DFT results

Ta3VW2C3 (P3m1) by DFT (PBEsol) → C33 516.8 GPa, C44 136.8 GPa, polycrystalline Poisson's ratio ν (Hill average) 0.268, v_L (polycrystal) 5.797 km/s, transverse wave speed c_T in a polycrystalline solid 3.264 km/s, Debye temperature from elastic wave velocities 463.5 K